[rev-vdW-DF2] amorphous SiO2 with a surface OH density of 4.1 nm⁻², band of the antisymmetric C-H stretch of CH2 bonded to C and Si (mixed with the antisymmetric C-H stretch of CH2 bonded to two C; one mode per cell) at the reacting site after the step O-H* + Si(nPr)(OMe)3 → O-Si(nPr)(OMe)2* + MeOH, 1.5 nm² supercell (remark: such values missed their lab check in r2SCAN+rVV10; one small patch, and a learned potential made the glass; the product may have lower forms): harmonic wavenumber = 2947 cm-1
[r2SCAN+rVV10] Si (001) (2×1 phase, H-capped elsewhere), gain peak (mostly the scissor of NH2 bonded to Ge) in the infrared difference spectrum (after less before, reacting groups only, field normal to the surface, 20 cm-1 line width) of the step NH3(g) → NH2* + H* (at the two atoms of one dimer (bare Ge and bare Ge)), 2.4 nm² supercell (remark: the product may have lower forms): harmonic wavenumber = 1549 cm-1